Computed values

At the HISS + one-dimensional multiphonon theory with HSE06 coupling level, a missing oxygen atom complexed with interstitial hydrogen (V_O–H_i) in HfZrO4 in Pc (O site, CN = 2 Hf + 2 Zr, ⟨d⟩ = 2.19 Å, M = 1 μB (q = 0) and 0 μB (q = -1), metastable geometry for q = 0) (remark: one charge is never the lowest (negative U); one vibration describes it poorly; near or past the s-wave limit, so it only shows fast capture; such values missed their lab check badly, and real capture can be far faster) shows a σ_n(T = 300 K) for direct multiphonon capture of an electron at a defect of charge 0 of 9.3e-14 cm².
At the DD-r2SCAN + one-dimensional multiphonon theory with HSE06 coupling level, Ca on Ga's site next to P on N's site in wurtzite GaN in P63mc (net spin 0 μB at charge +1 and 1 μB at charge 0, in a metastable form at charge +1) (remark: it has rearranged away from the named sites; one vibration describes it poorly; from an extrapolated curve; other routes probably dominate; such values missed their lab check badly, and real capture can be far faster) shows a direct multiphonon hole capture cross-section at 300 K, charge state 0 of 5.8e-19 cm².
According to HSE06 + one-dimensional multiphonon theory, interstitial Ni in monoclinic HfO2 in P21/c (net spin 0 μB at charge +2 and 1 μB at charge +1) (remark: a lower electronic state was found; other routes probably dominate; depends on where the coupling is taken; such values missed their lab check badly, and real capture can be far faster) has a σ_n(T = 300 K) for direct multiphonon capture of an electron at a defect of charge +2 of 1.3e-22 cm², a σ_n(T = 150 K) for direct multiphonon capture of an electron at a defect of charge +2 of 5.4e-23 cm², a σ_n(T = 450 K) for direct multiphonon capture of an electron at a defect of charge +2 of 5.3e-22 cm², a direct multiphonon rate coefficient for electron capture at T = 300 K into the defect with initial charge q = +2 of 1.2e-15 cm³/s and an apparent activation energy for thermally activated electron capture, from σ_n(T) near 300 K, capture at charge +2 of 0.07 eV.
According to r2SCAN + one-dimensional multiphonon theory with HSE06 coupling, Ti on Ga's site in zinc-blende GaSb in F-43m (net spin 1 μB at charge 0 and 2 μB at charge -1) (remark: other routes probably dominate; such values missed their lab check badly, and real capture can be far faster) has a σ_n(T = 300 K) for direct multiphonon capture of an electron at a defect of charge 0 of 4.5e-18 cm².
At the r2SCAN + one-dimensional multiphonon theory with HSE06 coupling level, an arsenic-for-aluminum substitution (As_Al) in wurtzite AlN in P6_3mc (total magnetic moment 1 μB for q = -1 and 0 μB for q = -2) (remark: one charge is never the lowest (negative U); such values missed their lab check badly, and real capture can be far faster) shows a σ_n(T = 300 K) for direct multiphonon capture of an electron at a defect of charge -1 of 5.9e-18 cm².
At the HSE06 + one-dimensional multiphonon theory level, an aluminum-for-zinc substitution complexed with a missing indium atom (Al_Zn–V_In) in monoclinic InGaZnO4 in P2/m (ordered cation arrangement, at the In site with 6 O nearest neighbours, mean distance 2.19 Å, net magnetization 2 μB in charge state 0 and 1 μB in charge state -1) (remark: one charge is never the lowest (negative U); the same atoms are lower as another defect; the spin is unsure; the carrier changes its orbital on the way; from an extrapolated curve; other routes probably dominate; such values missed their lab check badly, and real capture can be far faster) shows a direct multiphonon hole capture cross-section at 300 K, charge state -1 of 6e-17 cm², a direct multiphonon hole capture cross-section at 150 K, charge state -1 of 9.3e-17 cm², a direct multiphonon hole capture cross-section at 450 K, charge state -1 of 4.6e-17 cm², a direct multiphonon hole capture coefficient at 300 K for the defect in charge state -1 of 4.9e-10 cm³/s and an activation energy of the hole capture cross section near 300 K for charge state -1 of -0.02 eV.
According to r2SCAN + one-dimensional multiphonon theory with HSE06 coupling, a zinc-for-gallium substitution complexed with interstitial hydrogen (Zn_Ga–H_i) in beta-Ga2O3 in C2/m (Ga site with O coordination number 4 and average bond distance 1.84 Å, supercell moment 1 μB for charge +1, 0 μB for charge 0) (remark: the host also self-traps holes; from an extrapolated curve; such values missed their lab check badly, and real capture can be far faster) has a direct multiphonon hole capture cross-section at 300 K, charge state 0 of 6.7e-18 cm².
According to r2SCAN + one-dimensional multiphonon theory with HSE06 coupling, an aluminum-for-silicon substitution complexed with an arsenic-for-silicon substitution (Al_Si–As_Si) in alpha-quartz SiO2 in P3_221 (total magnetic moment 1 μB for q = -1 and 0 μB for q = -2) (remark: one charge is never the lowest (negative U); the pair isn't bound at some charges; the repulsion is overstated; such values missed their lab check badly, and real capture can be far faster) has a σ_n(T = 300 K) for direct multiphonon capture of an electron at a defect of charge -1 of 7.7e-19 cm².
At the HSE06 + one-dimensional multiphonon theory level, a silver-for-tin substitution (Ag_Sn) in rutile SnO2 (total magnetic moment 0 μB for q = +1 and 1 μB for q = 0) (remark: the carrier changes its orbital on the way; other routes probably dominate; such values missed their lab check badly, and real capture can be far faster) shows a direct multiphonon hole capture cross-section at 300 K, charge state 0 of 6.9e-19 cm², a direct multiphonon hole capture cross-section at 150 K, charge state 0 of 1.1e-18 cm², a direct multiphonon hole capture cross-section at 450 K, charge state 0 of 5.2e-19 cm², a direct multiphonon hole capture coefficient at 300 K for the defect in charge state 0 of 6.9e-12 cm³/s and an activation energy of the hole capture cross section near 300 K for charge state 0 of -0.02 eV.
According to r2SCAN + one-dimensional multiphonon theory with HSE06 coupling, a nitrogen-for-oxygen substitution complexed with a missing indium atom (N_O–V_In) in bixbyite In2O3 (In site with O coordination number 6 and average bond distance 2.19 Å, supercell moment 1 μB for charge +3, 0 μB for charge +2) (remark: it has rearranged away from the named sites; one charge is never the lowest (negative U); the same atoms are lower as another defect; one charge would lose its carrier to a band; other routes probably dominate; such values missed their lab check badly, and real capture can be far faster) has a σ_n(T = 300 K) for direct multiphonon capture of an electron at a defect of charge +3 of 9.5e-19 cm².
According to DD-r2SCAN + one-dimensional multiphonon theory with HSE06 coupling, substitutional tin complexed with interstitial chlorine (Sn_Si–Cl_i) in Si-I (total magnetic moment 0 μB for q = +1 and 1 μB for q = 0) (remark: the pair isn't bound at some charges; from an extrapolated curve; near or past the s-wave limit, so it only shows fast capture; such values missed their lab check badly, and real capture can be far faster) has a σ_n(T = 300 K) for direct multiphonon capture of an electron at a defect of charge +1 of 9.8e-13 cm².
According to HSE06 + one-dimensional multiphonon theory, carbon on the silicon site complexed with a magnesium-for-silicon substitution (C_Si–Mg_Si) in 4H-SiC (Si_h–Si_k site pair, M(q = +1) = 3 μ_B, M(q = 0) = 2 μ_B) (remark: the spin is unsure; the carrier changes its orbital on the way; such values missed their lab check badly, and real capture can be far faster) has a direct multiphonon hole capture cross-section at 300 K, charge state 0 of 3.2e-15 cm², a direct multiphonon hole capture cross-section at 150 K, charge state 0 of 4.6e-15 cm², a direct multiphonon hole capture cross-section at 450 K, charge state 0 of 2.4e-15 cm², a direct multiphonon hole capture coefficient at 300 K for the defect in charge state 0 of 2.9e-08 cm³/s and an activation energy of the hole capture cross section near 300 K for charge state 0 of -0.02 eV.